Rh(CH2CHCH2)(CO)2(a) → Rh(CH2CHCH)(CO)2(a) + H(a) on the Rh(111) surface with a preadsorbed oxygen density of 7.9 atoms/nm², 1.01 nm² cell / rev-vdW-DF2 (remark: this method missed its lab check on clean surfaces' barriers; the barrier may be too high, as the path starts above the reactants' lowest state; the layer rearranges into a higher form than its reference, and a lower one may exist; the search may have missed a lower arrangement of the layer) / apparent activation energy relative to the gas-phase reactant: -0.45 eV / change in apparent activation energy relative to the clean surface, both measured from the gas phase: 2.13 eV
decomposition of AlH(CH3)2* to Al(CH3)2* + H* over Al/Sc-terminated Al3Sc(111) in the presence of preadsorbed atomic iodine (5.2 atoms/nm²), 1.16 nm² cell / RPBE//rev-vdW-DF2 (remark: any barrier to entering the layer is left out) / apparent activation energy relative to the gas-phase reactant: -0.07 eV
loss of one H atom from adsorbed N2H4 to the Mo(110) surface, leaving NH2NH* and H*, at a PF3 precoverage of 3.6 per nm², 1.12 nm² cell / r2SCAN+rVV10//rev-vdW-DF2 (remark: the same calculation in rev-vdW-DF2 missed its lab check on clean surfaces' barriers; the barrier may be too high, as the path starts above the reactants' lowest state; any barrier to entering the layer is left out) / apparent activation energy relative to the gas-phase reactant: -1.56 eV
the reaction CH3CH(CH3)OH* → CH3C(CH3)OH* + H* on Ir(111) precovered with 1.9 (Cp) per nm², 1.61 nm² cell / optB88-vdW//rev-vdW-DF2 (remark: the same calculation in rev-vdW-DF2 missed its lab check on clean surfaces' barriers; the layer has a lower arrangement that the search missed; any barrier to entering the layer is left out) / apparent activation energy relative to the gas-phase reactant: 0.09 eV
the reaction SiH3Cl* → SiH3* + Cl* on Si-terminated tetragonal WSi2(112) precovered with 9.6 CO per nm², 1.24 nm² cell / r2SCAN+rVV10//rev-vdW-DF2 (remark: the same calculation in rev-vdW-DF2 missed its lab check on clean surfaces' barriers; the layer has a lower arrangement that the search missed; the surface itself rearranges; counts from the reactant's rearranged layer; the top may be too high, as its layer is in a higher form than the reactant's; the search may have missed a lower arrangement of the layer; may include a further rebuilding of the surface; the layer is metastable) / apparent activation energy relative to the gas-phase reactant: 0.91 eV
reaction Ru(cymene)(chd)* → Ru(cymene)* + chd* on Ru(0001) precovered with 7.5 O per nm², 1.59 nm² cell, chd: 1,3-cyclohexadiene, cymene: p-cymene / r2SCAN+rVV10//rev-vdW-DF2 (remark: the same calculation in rev-vdW-DF2 missed its lab check on clean surfaces' barriers; the path may rise further; only an estimate, as no saddle converged) / apparent activation energy relative to the gas-phase reactant: -0.60 eV
the reaction SiH2Cl2* → SiH2Cl* + Cl* on Si-terminated NbSi2(10-12) precovered with 16.9 Nb per nm², 1.53 nm² cell / r2SCAN+rVV10//rev-vdW-DF2 (remark: the same calculation in rev-vdW-DF2 missed its lab check on clean surfaces' barriers; the layer has a lower arrangement that the search missed; the surface itself rearranges; the layer is metastable; further bonds break past the saddle) / apparent activation energy relative to the gas-phase reactant: -3.51 eV
SiH2I2(ads) → SiH2I(ads) + I(ads) on C54 TiSi2(111) (Si termination, N(CH3)2 precoverage 3.7 nm⁻²), 1.36 nm² cell / rev-vdW-DF2 (remark: this method missed its lab check on clean surfaces' barriers; the layer rearranges into a higher form than its reference, and a lower one may exist; any barrier to entering the layer is left out) / apparent activation energy relative to the gas-phase reactant: 0.19 eV